We ran HSE06 on r2SCAN geometries on β-Ga2O3 (C2/m) with Re on 8.33% of the Ga sites (3.2×10²¹ cm⁻³) (periodic array of neutral dopants, site beside 6 O, at the undoped r2SCAN lattice, no spin-orbit coupling) (remark: not checked against measurements; one dopant per cell can't show mixed charge states) and found that its number of free charge carriers in the host bands per impurity atom is 0.00.

When a V_O–H complex near the Al2O3/4H-SiC(0001) interface (0.8 Å into the amorphous Al2O3 from interface 1, the Si face, (0001), of 4H-SiC against Al2O3) is calculated with DFT (r2SCAN) (remark: one site in one model; this method missed its lab check), the d(Si-H), q = +1 is 1.528 Å, the silicon–hydrogen harmonic stretching wavenumber, charge state +1 is 1950 cm-1, the anharmonic Si–H stretch-mode frequency at charge state +1 is 1880 cm-1, the harmonic Si–D stretching frequency, charge state +1 is 1403 cm-1 and the anharmonic Si-deuterium stretching vibrational frequency in the +1 charge state is 1366 cm-1.

We ran optB86b-vdW on r2SCAN geometries on W on Si's site in Pd2Si (P-62m) (the lowest of the inequivalent sites) (remark: not checked against measurements) and found that its W impurity formation energy, referenced to bulk W and bulk Si is 3.49 eV.

We ran LC-ωPBE-D3(BJ)/SMD//B3LYP-D4 on the rupture of the Si–N linkage of Si(NH2)3–N(SiH3)2 (a molecular model of silicon nitride) by H3PO4 and H3O⁺ acting together in water (3 further explicit waters, etchant at 1 mol/L, its parts already together, associative path) (remark: this method missed its lab check; in ωB97M-V/SMD it lies below a neighboring minimum, so is no barrier from that side) and found that its ΔG of TS2 vs. separated reactants (H transfer, 25 °C) is -89.3 kJ/mol.

When the reaction N2* → 2 N* on Si-terminated CoSi2(111) precovered with 16.1 Si per nm² (1.12 nm² cell) is calculated with harmonic transition-state theory on optB88-vdW//rev-vdW-DF2 (remark: the same calculation in rev-vdW-DF2 missed its lab check on clean surfaces' barriers; the surface itself rearranges; the products may have a lower form, or attract), the log10 kb (s⁻¹ per site, unit coverages) at 300 °C is 1.9.

When a Zn atom (bonded to 4 O at 1.90 to 2.02 Å) in amorphous 1:3:6 indium-gallium-zinc oxide (defect-free, quenched sample 7) is calculated with DFT (r2SCAN) (remark: such values missed their lab check; a learned potential made the glass), the ⁶⁷Zn NQCC (C_Q) is -15.5 MHz and the quadrupole asymmetry parameter η is 0.56.

When a Ga atom (bonded to 5 O; 3.63 Å from the defect) at interstitial H (charge -1; as a hydroxyl; nearest metals Ga at 2.4 Å, Zn at 2.6 Å, In at 2.8 Å, Ga at 3.0 Å and Ga at 3.1 Å) in amorphous 2:3:1 indium-gallium-zinc oxide is calculated with LAK on r2SCAN geometries (remark: such values missed their lab check; a learned potential made the glass; metals trap two of the electrons, and in HSE06 such forms are almost never as stable as charge +1; includes a lasting rearrangement of the glass; the sign means little, as η is near 1), the ⁷¹Ga quadrupolar coupling constant C_Q is -25.2 MHz.

When Hf-N cleavage by F⁻(aq) in HfF3-NHHf(OH)3 (oxidized Hf nitride surface, cluster model) (3 further explicit waters, etchant at 1 mol/L, a path on which the metal first binds the new group) is calculated with PBE0-D3(BJ)/SMD//B3LYP-D4 (remark: this method missed its lab check; the change with temperature is unreliable; the metal has fewer neighbors than in many solids, so may react far more easily than its film; the metal may hold too few waters; ωB97M-V's barriers on metals are below measured ones; forms with a further bridge, which can be much lower, were left out), the log10 of the Eyring rate constant per bond (s⁻¹) at 80 °C and 1 M etchant is -1.0.

When the Si-H bond of Si(SiH3)(OH)2-H, a model cluster for silicon, oxidized by aqueous H2O2 in the presence of HF (3 further explicit waters, etchant at 1 mol/L, its parts already together, multistep oxidation) is calculated with ωB97M-V/C-PCM//B3LYP-D4 (remark: this method missed its lab check; the change with temperature is unreliable; probably too high, as this functional overestimates saddles with a long O-O bond), the common logarithm of the transition-state theory (TST) rate per bond per second with 1 molar pre-associated etchant at 80 °C is -5.4.

When the Pt(CH3)(OH)(CO)2 + H2O → Pt(OH)2(CO)2 + CH4 protolysis transition state in the gas phase (singlet path) is calculated with ωB97X-D3(BJ), the unsigned imaginary frequency νi is 1589 cm-1 and the q_Hirshfeld (first reactant fragment) is 0.16 e.

When N on O's site in alpha-Al2O3 (R-3c) (net spin 0 μB at charge +3 and 1 μB at charge +2) is calculated with DFT (r2SCAN) (remark: it has rearranged away from the named sites; one charge would lose its carrier to a band), the ΔQ (+3/+2) is 3.35 amu^½ Å and the maximum displacement of any atom between the q = +3 and q = +2 geometries is 0.53 Å.

When an F atom (in F3Ti; bonded to Ti; one of 3 alike) of the adsorbed product of the step O-H* + TiF4 → O-TiF3* + HF on hydroxylated anatase TiO2(001) surface (4.7 terminal OH/nm²) (coverage 0.78 per nm²) is calculated with r2SCAN on r2SCAN+rVV10 geometries (remark: the real surface's full reconstruction is left out; the product may have lower forms), the ground-state Bader charge of F is -0.61 e, the Bader charge on core-ionised F, counting the hole's positive charge is 0.06 e, the extra electrons in the adsorbate's Bader volumes with the core hole relative to the ground state (overestimate of charge transfer) is 0.25 and the spread of the F 1s initial-state shifts across like atoms (highest minus lowest) is 0.39 eV.

When a C atom (bonded to 3 H and C) of intact adsorbed EtSH on fluorinated wurtzite ZnO(10-10) with 11.9 F per nm² (coverage 0.75 per nm²) is calculated with r2SCAN+rVV10 (remark: the surface is metastable, as it has a lower form; a bond of the surface opens), the C–H bond length is 1.09 Å, the internuclear distance of the carbon-carbon bond is 1.51 Å and the height z (z = 0 at the top heavy atom of the adsorbate-free surface) is 2.4 Å.

We ran rev-vdW-DF2 on H2 adsorbed on Si-terminated PtSi(011) (axes b < a < c) precovered with 5.1 CH3 per nm² (1.58 nm² cell) (remark: this method missed its lab check on clean surfaces) and found that its E_ads (negative if bound) is -0.05 eV.

When an ordered monolayer of the carboxylic acid C13H10O2 (R-COOH → RCOO* + ½ H2, R = biphenyl-4-yl) on bare Cu(100) (5.26 molecules per nm², 2 per cell) is calculated with rev-vdW-DF2 (remark: not checked against measurements), the monolayer formation energy per molecule from the uncoated substrate and the vapor (negative values favorable) is -1.51 eV, the reaction energy per unit area relative to the uncoated surface and gas-phase molecules (negative = favorable) is -8.0 eV/nm² and the work function Φ of the uncoated substrate is 4.81 eV.

We ran rev-vdW-DF2 on Cu(hfac)(cod) adsorbed on Al-terminated θ-CuAl2(001) precovered with 3.8 C2H5 per nm² (1.83 nm² cell, cod: 1,5-cyclooctadiene, hfac: hexafluoroacetylacetonate) (remark: this method missed its lab check on clean surfaces; the layer rearranges into a higher form than its reference, and a lower one may exist; an adsorbed state may be short-lived; it may split as it lands; a bond is so stretched that an adsorbate may be little more than its pieces; the clean surface was searched harder than the layer; it binds differently on the clean surface) and found that its shift in adsorption energy vs. the clean surface (positive if weaker) is 0.82 eV.

We ran ωB97M-V/SMD//B3LYP-D4 on the second intermediate in the aqueous cleavage of the Ge-O bond of Ge(OH)2F-OSiH3 (a cluster model of SiGe's oxide) by OH⁻ (3 further explicit waters, etchant at 1 mol/L, associative path; at this point: adduct) and found that its Wiberg bond index (WBI) for the Ge-O bond to the departing group is 0.68, its net atomic charge of the germanium centre from intrinsic atomic orbitals is 1.76 e and its IAO charge on the leaving O is -0.99 e.

We ran r2SCAN+rVV10 on the reaction SiH2Cl2(g) + Cl* → H* + SiHCl3(g) (exchange with a surface group; the two bonds swap partners) at a surface Ge atom on chlorine-passivated germanium (001) surface with 2×1 periodicity (2.56 nm² cell) (remark: not checked against measurements) and found that its E_ads before reaction (negative = bound) is -0.24 eV, its energy of reaction between isolated reactants and isolated products is -0.32 eV, its energy of reaction from isolated reactants to adsorbed products, before any product desorbs is -0.46 eV and its E_des (product) is 0.14 eV.

When the etch step (*Ge)(*Si)GeCl2 + Cl(g) → (*Si)GeCl3 + *Ge• (Cl• breaking the Ge-Ge back bond; once the site has reacted with 1 Cl2) on Si0.5Ge0.5(100)-(2×1), with one Cl on each dimer atom (at a site where one Ge atom starts bonded to Cl at 2.18, Cl at 2.27, Si at 2.44, Ge at 2.53 Å, 1.22 nm² cell) is calculated with HSE06-D3(BJ)//r2SCAN+rVV10 (remark: not checked against measurements; includes the strain of a crowded layer; one random arrangement of the alloy; without the halogen atom's spin-orbit coupling), the E_ads before reaction (negative = bound) is -0.33 eV and the ΔE from the separated reactants to the product is -1.99 eV.

We ran r2SCAN ΔSCF on Be on C's site next to Ge on C's site in C (Fd-3m) (charge 0, atom: Be with 6 C at 1.62 to 1.97 Å and 1 Ge at 1.98 Å, part of the defect) (remark: such values missed their lab check, which had only other elements; one k-point can split like atoms by about 0.3 eV) and found that its Be 1s core-level binding energy shift relative to substitutional Be on the C site in charge state -2 is 6.33 eV.

When a Ga vacancy near the interface of an Al2SiO5 layer on a GaN(0001) substrate (4.1 Å into the GaN from interface 2, the N face, (000-1), of GaN against Al2SiO5, at a site bonded to 4 N) is calculated with hybrid DFT (HSE06) (remark: one site in one model; this method missed its lab check), the ε(0/-1) − E_VBM, GaN is 1.52 eV, the trap level (0/-1) below EC of GaN is 1.69 eV, the E(0/-1) − EV, with EV of amorphous Al2SiO5 is 2.47 eV, the CTL (0/-1) depth below the a-Al2SiO5 CBM is 3.24 eV, the ε(-1/-2) − E_VBM, GaN is 1.92 eV and the trap level (-1/-2) below EC of GaN is 1.29 eV.

We ran transition-state theory on HSE06//r2SCAN+rVV10 with r2SCAN+rVV10's prefactor on Au on 1L 1T-HfSe2 (one adsorbed atom) (remark: the same calculation in r2SCAN+rVV10 missed its lab check on barriers; the program warned about an electronic state; may depend on the cell and k-mesh; only a scale, as the barrier is under 3 kT) and found that its rate constant k_hop(400 °C) per path, easiest direction is 1.3e+11 s⁻¹.

We ran HSE06 on r2SCAN+rVV10 geometries on rock-salt GaN co-doped with 25 at.% Mg and 8.33 at.% Mo (cation basis) (stress-free, one quasi-random Ga32Mg12Mo4N48 cell) (remark: this method missed its lab check) and found that its theoretical Eg (counting any defect levels) is 1.98 eV.

We ran binary-encounter-Bethe (BEB) theory on G0W0 levels//ωB97X-D3(BJ) on gaseous Zr(NH2)(NMe2) (name: amido(dimethylamido)zirconium) (remark: not checked against measurements; a ground state's spin is unsure; spin-contaminated) and found that its maximum of the total ionization cross section σ_ion(E) for electron collisions is 18.5 Å² and its peak position of the electron-impact ionization cross section is 65 eV.